r2SCAN+rVV10 gives an unsupported (-111) nanosheet comprising 6 cationic layers of m-HfO₂ (P21/c) (with 2 adsorbed H₂O per face in a 44 Å² surface unit cell) (remark: not checked against measurements) an energy above the monoclinic bulk (space group P21/c), with H₂O referenced to the free molecule at 0 K of 79.8 meV per cation.